Calculated properties

| Formula | Symmetry | System | Method | Remark | Result |
|---|---|---|---|---|---|
| m-HfO2 | - | substitutional P on the Hf site, charge +1, P relaxed off the site, no free-carrier scattering, 1e20 defects/cm³, averaged over directions | PBEsol (partly with r²SCAN force constants) + T-matrix and Boltzmann transport | the same calculation in r2SCAN missed its lab check on dopants that give free carriers; the host's anharmonic force constants fit less well than usual | κ_lat at 300 K with the defects modeled as pure mass disorder 12.3 W/m·K |
| cubic Pt | Fm-3m | free-standing [110] NW (diameter 0.64 nm), 6 atoms per repeat | r²SCAN on rescaled PBEsol geometries | this method missed its lab check on elements' work functions | WF 5.49 eV |
| amorphous In-Ga-Zn oxide (In:Ga:Zn = 1:1:4) | - | O atom (bonded to 1 In and 3 Zn at 1.94 to 2.20 Å) (the lower in coupling of 2 such), defect-free, quenched sample 1 | HSE06 on r²SCAN geometries | such values missed their lab check; a learned potential made the glass | NQCC C_Q for ¹⁷O -2.30 MHz |
| hexagonal TaSi2 | P6_422 | (11-20) facet, outer planes as cut: Si2/Ta2Si2/TaSi2/Si2 at depths of 0.0/0.1/1.3/2.4 Å | rev-vdW-DF2 | not checked against measurements | E_surf 2.25 J m⁻² |
| aqueous-phase conversion of [Zn(OH)3(H2O)]⁻ to [Zn(OH)4]²⁻ with release of H⁺ | - | - | r²SCAN-D4/SMD//B3LYP-D4 with no outer waters and a literature proton hydration energy | the same calculation in ωB97M-V/SMD missed its lab check; the method's mean absolute error on like measurements is 4.0 log units | pK_a at 25 °C 16.6 |
| vacancy-compensated La-doped Hf0.5Zr0.5O2 (monoclinic, P21/c) with 6.25% La on cation sites and 1.56% vacancies on O sites | - | stress-free, one quasi-random Hf15Zr15La2O63 cell | r²SCAN+rVV10 | - | Bader charge of La (average) 2.14 e; Bader charge of Hf (average) 2.72 e; Bader charge of Zr (average) 2.68 e; Bader charge of O (average) -1.35 e |
| 4H-SiC | - | defect pair of substitutional B on the Si site and substitutional B on the C site, 4H polytype, charge -1, spin 1/2, on the hexagonal site of Si and the quasi-cubic site of C, about Cs symmetry, nucleus: Si with 4 C at 1.88 to 1.90 Å, 4.65 Å from the atom with the most spin, mean of 2 alike | DD-PBE0 on HSE06 geometries | - | spin-up minus spin-down electron count in the atom's Voronoi cell 0.020 electrons |
| AlCl3F adsorbed on Al/Rh-terminated RhAl(110) | - | - | rev-vdW-DF2 | some starts fell apart, so it may be short-lived | d(Cl_ads–Rh_surf), shortest 2.60 Å; d(F_ads–Al_surf), shortest 1.95 Å; longest intra-adsorbate Al-Cl bond length 2.18 Å; r(Al–F) within the adsorbate 1.75 Å |
| amorphous SiO2 with one OH group to six Si (modelled as Si36O75H6) | - | reaction Si-OH + H2 → Si-H + H2O of one molecule with one Si-OH bond, at one 1.61 Å bond picked as typical, with the attacked Si bonded to 4 O, and the leaving O to 1 H and 1 Si at an angle of 127° to the bond, at the transition state | r²SCAN+rVV10 | the glass is a bond-switching model | imaginary frequency ν‡ with the rest of the glass network frozen 1013 cm⁻¹; Si(attacked)–O(leaving) distance 1.78 Å; Si–H attack distance (target atom to the attacking atom of the molecule) 1.71 Å; H(attacking)–H(transferred) distance 1.19 Å; distance between the leaving O and the transferred H 1.10 Å |
| triclinic ordered GeSe0.75S0.25 | P-1 | C at an interstitial site, an ordered alloy | r²SCAN+rVV10 | - | Bader charge on C for defect charge state q = +2 -0.93 e; Bader charge on C for defect charge state q = +1 -0.96 e; Bader charge on C for defect charge state q = 0 -1.04 e; Bader charge on C for defect charge state q = -1 -1.09 e; Bader charge on C for defect charge state q = -2 -1.14 e |
| isolated neutral Mn–Co atom pair | - | lowest electronic state found, positive if the Co end is positive | scalar-relativistic r²SCAN | - | dipole moment function μ(R) at R = 1.2 Å -0.29 D; dipole moment function μ(R) at R = 1.3 Å -0.33 D; dipole moment function μ(R) at R = 1.4 Å -0.72 D; dipole moment function μ(R) at R = 1.5 Å -0.54 D; dipole moment function μ(R) at R = 1.6 Å -0.43 D; dipole moment function μ(R) at R = 1.8 Å -0.67 D |
| the first transition state in the aqueous cleavage of the Si-H bond of Si(SiH3)(OH)2-H (a cluster model of silicon) by HF2⁻ | - | 3 further explicit waters, etchant at 1 mol/L, associative path; at this point: Si-F forms | B3LYP-D4/C-PCM | - | distance between the central Si and the leaving H 1.477 Å; magnitude of the imaginary vibrational frequency 69 cm⁻¹; d(Si–F) of the forming bond 2.519 Å; angle between the incoming and leaving groups at the reaction center 79 deg |
| gas-phase dissociative electron attachment e⁻ + SiMe2(NiPr2) → SiMe(NiPr2) + CH3⁻ | - | - | r²SCAN-D4//ωB97X-D3(BJ) | not checked against measurements | thermochemical onset at 0 K 2.25 eV |
| transition state of the gas-phase abstraction Ru(CH2CHCHCH2)(PhEt) + Cl → Ru(cyclo[C(CH2CH2)CHCHCHCHCH])(CH2CHCHCH2) + HCl | - | doublet path; PhEt: ethylbenzene | ωB97X-D3(BJ) | - | breaking C–H bond length 1.41 Å; MBO of the breaking C–H bond 0.41; bond-forming Cl···H distance 1.46 Å; Mayer bond order between the bond-forming Cl and H atoms 0.62 |
| a single Cr adatom on monolayer MoS2 | - | - | r²SCAN+rVV10 | - | shortest distance to an S atom at the transition state of the lowest-barrier hop 2.43 Å; z_TS − z_top(clean) for the lowest-barrier hop 1.84 Å; Bader charge at the transition state of the lowest-barrier hop 0.62 e; magnitude of the adatom's Hirshfeld spin moment at the transition state of the lowest-barrier hop 4.90 μB |
| W | Im-3m | off-center C on W's site | RPBE | not checked against measurements | formation energy above that of the most favorable C site 1.29 eV |